Computed values

CaZn2AlSi in Imm2, (100) slab, thickness t = 12.0 Å
functional: GGA-PBEsol
surface energy γ: 1.10 J/m^2